Calculated properties

| compound | space group | method | enthalpy of formation [eV atom⁻¹] |
|---|---|---|---|
| Sc₃CoPt | P1̄, triclinic | r2SCAN | -0.63 |